Computed values

a-SiO2 with a surface OH coverage of 4.1 per nm², reaction O-H* + HfCp(OMe)3 → O-Hf(C5H5)(OMe)2* + MeOH (HfCp(OMe)3 = (cyclopentadienyl)trimethoxohafnium) at a full inhibitor layer of bis(dimethylamino)dimethylsilane (bound by SiMe2(NMe2)2 + H* → SiC4H12N* + C2H7N; 2.1 per nm²), in-plane cell area 1.45 nm² by optB88-vdW//r2SCAN+rVV10 (remark: not checked against measurements; one patch of a glass that a learned potential made; the slab has a lower form) → ΔE_TS (vs. separated reactants) -0.31 eV, barrier height measured from the adsorbed state 0.74 eV, E_TS(inhibited) − E_TS(uninhibited), each at its best site 0.96 eV, adsorbed-product state energy with respect to the isolated reactants -0.81 eV, ΔE_rxn (separated reactants → separated products) -0.34 eV
amorphous Si3N4 with 4.3 NH2 and 4.3 NH per nm², reaction [C5HF6O2]* + MoCl5 → Cl* + [C5HF6O2]MoCl4 at a full inhibitor layer of hexafluoroacetylacetone (enol) (bound by Hhfac + NH2* → C5HO2F6* + NH3; 1.7 per nm²), 1.16 nm² cell by r2SCAN+rVV10 (remark: not checked against measurements; a higher saddle may lie on the way; its edge-sharing tetrahedra may be unusually reactive; one patch of a glass that a learned potential made; the slab has a lower form) → ΔE_TS (vs. separated reactants) 1.80 eV, barrier height measured from the adsorbed state 2.46 eV